beta-silicon nitride, complex of aluminum substituting for silicon and aluminum substituting for silicon, charge -1, spin 1/2, about Cs symmetry, nucleus: Si with 4 N at 1.74 Å, 3.33 Å from the atom with the most spin, mean of 2 alike; r2SCAN on HSE06 geometries (remark: the isotropic part lacks core polarization); ²⁹Si a_iso: 3.69 MHz; ²⁹Si anisotropic hyperfine parameter b (with A∥ = a + 2b): -0.57 MHz
the reaction WBr5* → WBr4* + Br* on Si-terminated tetragonal WSi2(112) precovered with 4.8 CH3 per nm², 1.24 nm² cell; harmonic transition-state theory on RPBE//rev-vdW-DF2 (remark: the surface itself rearranges; the layer rearranges into a higher form than its reference, and a lower one may exist; any barrier to entering the layer is left out; may be too fast, as any rise to the separated fragments isn't counted); log10 of the reactive sticking coefficient at 300 °C, neglecting site blocking by the layer: -31.4
antipolar Pbca phase of Hf0.5Zr0.5O2 with Sr and Ta substituted on 3.12% and 6.25% of the cation sites, respectively, 0 GPa, Zr15Hf14Ta2SrO64 quasirandom supercell, single configuration; HSE06 on r2SCAN+rVV10 geometries (remark: not checked against measurements); theoretical band gap (counting any defect levels): 5.2 eV
outward oxygen transport at the (111)-oriented platinum surface, O_sub → O_ads between lowest-energy sites, starting depth ≤ 2.15 Å, weakest-bound of 7 adatoms per cell (14.8 nm⁻²), the rest coadsorbed; RPBE on rescaled rev-vdW-DF2 geometries (remark: not checked against measurements; a host atom moved far off its site; metastable, as a structure with a displaced host atom lies lower; the saddle leads to a state with a displaced host atom; not the effective barrier, as the route passes a lower minimum that would trap the atom); transition-state energy relative to the initial state, excluding zero-point energy: 1.11 eV
additional gallium atom in the amorphous Ti47N33O20 matrix, relaxed from the largest voids, site-averaged; r2SCAN (remark: a learned potential made the glass); QTAIM charge of Ga at the equilibrium position: -0.28 e; volume of the Bader basin of Ga at its resting site: 19.0 Å3; magnetic moment of Ga at its equilibrium site: 0 μ_B; shortest interatomic distance from Ga after relaxation: 2.05 Å
In-Ga-Zn oxide (amorphous, 1:3:2 metal atomic ratio), O atom (bonded to 1 In and 2 Zn; 3.01 Å from the defect) at an O vacancy (charge 0; the missing O was bonded to 2 In, 1 Ga and 1 Zn; nearest metals In at 1.8 Å, Zn at 1.9 Å, In at 2.3 Å, Zn at 3.2 Å and Ga at 3.2 Å); r2SCAN (remark: such values missed their lab check; a learned potential made the glass; includes a lasting rearrangement of the glass); ¹⁷O quadrupolar coupling constant C_Q: 5.78 MHz; quadrupolar asymmetry parameter ηQ: 0.52
indium gallium oxide (amorphous, 1 In per 5 Ga), H atom (of a hydroxyl; nearest O at 0.989 and 1.79 Å; its O has Ga at 1.86 Å (which has 4 O), In at 2.32 Å (4 O)) at interstitial H (charge -1; as a hydroxyl; nearest metals Ga at 2.4 Å, In at 2.6 Å, Ga at 2.7 Å, Ga at 2.9 Å and Ga at 2.9 Å); r2SCAN (remark: such values missed their lab check, which had only other elements; a learned potential made the glass; metals trap two of the electrons, and in HSE06 such forms are almost never as stable as charge +1); C_Q(²H): 0.220 MHz; quadrupolar asymmetry parameter ηQ: 0.12
gaseous RuO(CH3)Cp(CO); r2SCAN-D4//ωB97X-D3(BJ) (remark: the singlet is spin-contaminated, so the true gap may be twice this); ΔEST (singlet minus triplet): 8.8 kJ/mol